Calculated properties

Calculations on GaIn8Ag2 [C2/m] with r²SCAN yield a ħω_p (intraband, unscreened) of 6.45 eV, a lowest of the three principal unscreened plasma energies of 6.06 eV, an energy of the lowest-lying plasmon of 10.95 eV, a localised surface plasmon Q factor (−ε_1/ε_2) for 633 nm light of 1.9, a percentage of solar radiation absorbed by an opaque slab of 14 % and a T_lum (film thickness 10 nm) of 17 %.
Calculations on AuCu15Rh4 [P4/mmm] with r²SCAN yield a ħω_p (intraband, unscreened) of 4.55 eV, a lowest of the three principal unscreened plasma energies of 4.25 eV, a localised surface plasmon Q factor (−ε_1/ε_2) for 633 nm light of 0.47, a percentage of solar radiation absorbed by an opaque slab of 32 %, a T_lum (film thickness 10 nm) of 24 % and a spectral width of the hyperbolic regime of 0.00 eV.
Calculations on ZnPtSr [P4/nmm] with r²SCAN yield a ħω_p (intraband, unscreened) of 3.34 eV, a lowest of the three principal unscreened plasma energies of 1.89 eV, an energy of the lowest-lying plasmon of 6.51 eV, a localised surface plasmon Q factor (−ε_1/ε_2) for 633 nm light of 0.18, a percentage of solar radiation absorbed by an opaque slab of 44 % and a T_lum (film thickness 10 nm) of 30 %.
Calculations on Au3Ge [Pmm2] with r²SCAN yield a ħω_p (intraband, unscreened) of 6.81 eV, a lowest of the three principal unscreened plasma energies of 6.56 eV, an energy of the lowest-lying plasmon of 11.79 eV, a localised surface plasmon Q factor (−ε_1/ε_2) for 633 nm light of 0.78, a percentage of solar radiation absorbed by an opaque slab of 27 % and a T_lum (film thickness 10 nm) of 24 %.
Calculations on Ga2AgY3 [P-3m1] with r²SCAN yield a ħω_p (intraband, unscreened) of 2.51 eV, a lowest of the three principal unscreened plasma energies of 2.24 eV, an energy of the lowest-lying plasmon of 12.66 eV, a percentage of solar radiation absorbed by an opaque slab of 46 %, a T_lum (film thickness 10 nm) of 22 % and a spectral width of the hyperbolic regime of 0.00 eV.
With r²SCAN, we obtain for RuMg3Y4 [P4/mmm] a ħω_p (intraband, unscreened) of 3.31 eV, a lowest of the three principal unscreened plasma energies of 3.16 eV, an energy of the lowest-lying plasmon of 11.60 eV, a localised surface plasmon Q factor (−ε_1/ε_2) for 633 nm light of 0.11, a percentage of solar radiation absorbed by an opaque slab of 43 % and a T_lum (film thickness 10 nm) of 31 %.
With r²SCAN, we obtain for Ga2Pd8P [C2/m] a ħω_p (intraband, unscreened) of 3.55 eV, a lowest of the three principal unscreened plasma energies of 2.82 eV, a localised surface plasmon Q factor (−ε_1/ε_2) for 633 nm light of 0.21, a percentage of solar radiation absorbed by an opaque slab of 40 %, a T_lum (film thickness 10 nm) of 27 % and a spectral width of the hyperbolic regime of 0.00 eV.
With r²SCAN, we obtain for ZnRuSc [Imma] a ħω_p (intraband, unscreened) of 4.35 eV, a lowest of the three principal unscreened plasma energies of 4.22 eV, an energy of the lowest-lying plasmon of 15.33 eV, a localised surface plasmon Q factor (−ε_1/ε_2) for 633 nm light of 0.24, a percentage of solar radiation absorbed by an opaque slab of 38 % and a T_lum (film thickness 10 nm) of 22 %.
Calculations on CuInGa5 [P4/mmm] with r²SCAN yield a ħω_p (intraband, unscreened) of 9.30 eV, a lowest of the three principal unscreened plasma energies of 9.19 eV, an energy of the lowest-lying plasmon of 13.29 eV, a localised surface plasmon Q factor (−ε_1/ε_2) for 633 nm light of 1.6, a percentage of solar radiation absorbed by an opaque slab of 12 % and a T_lum (film thickness 10 nm) of 10 %.
Calculations on Fe6YSi6 [P6/mmm] with r²SCAN yield a ħω_p (intraband, unscreened) of 2.14 eV, a lowest of the three principal unscreened plasma energies of 1.79 eV, an energy of the lowest-lying plasmon of 19.43 eV, a percentage of solar radiation absorbed by an opaque slab of 47 %, a T_lum (film thickness 10 nm) of 24 % and a spectral width of the hyperbolic regime of 0.00 eV.
Calculations on Pd6RhMg [P4/mmm] with r²SCAN yield a ħω_p (intraband, unscreened) of 4.68 eV, a lowest of the three principal unscreened plasma energies of 3.84 eV, a localised surface plasmon Q factor (−ε_1/ε_2) for 633 nm light of 0.62, a percentage of solar radiation absorbed by an opaque slab of 29 %, a T_lum (film thickness 10 nm) of 21 % and a spectral width of the hyperbolic regime of 0.00 eV.
Calculations on Ti2Rh9Sn [P4/mmm] with r²SCAN yield a ħω_p (intraband, unscreened) of 4.52 eV, a lowest of the three principal unscreened plasma energies of 3.52 eV, an energy of the lowest-lying plasmon of 21.67 eV, a localised surface plasmon Q factor (−ε_1/ε_2) for 633 nm light of 0.18, a percentage of solar radiation absorbed by an opaque slab of 32 % and a T_lum (film thickness 10 nm) of 11 %.
Calculations on Bi4PtPd3 [Cm] with r²SCAN yield a ħω_p (intraband, unscreened) of 4.93 eV, a lowest of the three principal unscreened plasma energies of 4.51 eV, an energy of the lowest-lying plasmon of 11.10 eV, a localised surface plasmon Q factor (−ε_1/ε_2) for 633 nm light of 0.31, a percentage of solar radiation absorbed by an opaque slab of 33 % and a T_lum (film thickness 10 nm) of 18 %.
With r²SCAN, we obtain for ZnSr2GeSi2 [P6_3/mmc] a ħω_p (intraband, unscreened) of 3.30 eV, a lowest of the three principal unscreened plasma energies of 1.15 eV, an energy of the lowest-lying plasmon of 12.83 eV, a percentage of solar radiation absorbed by an opaque slab of 54 %, a T_lum (film thickness 10 nm) of 35 % and a spectral width of the hyperbolic regime of 0.04 eV.
Calculations on In3RuSc4 [P4/mmm] with r²SCAN yield a ħω_p (intraband, unscreened) of 3.35 eV, a lowest of the three principal unscreened plasma energies of 2.89 eV, an energy of the lowest-lying plasmon of 12.85 eV, a percentage of solar radiation absorbed by an opaque slab of 45 %, a T_lum (film thickness 10 nm) of 22 % and a spectral width of the hyperbolic regime of 0.00 eV.
With r²SCAN, we obtain for PdAgF4 [I4/mcm] a ħω_p (intraband, unscreened) of 0.73 eV, a lowest of the three principal unscreened plasma energies of 0.60 eV, an energy of the lowest-lying plasmon of 2.78 eV, a transparency window width above the plasmon energy of 0.00 eV, a percentage of solar radiation absorbed by an opaque slab of 79 % and a T_lum (film thickness 10 nm) of 64 %.